r2SCAN+rVV10 predicts that Ir₁₀Th₄K₃Si₁₀ (space group I4/mmm, No. 139) has a magnetic moment of 0.00 μB per atom.

r2SCAN+U gives Mo₁₁Ta₁₂CuO₄₈ (space group Fmm2, No. 42) a magnetic moment of 0.00 μB per atom.

r2SCAN+D4 predicts that Bi4Se3S3 (space group Pmc21) has a magnetic moment of 0.00 μB per atom.

DFT (r2SCAN) gives Be₂Li₆O₅ (space group C2, No. 5) a magnetic moment of 0.00 μB per atom.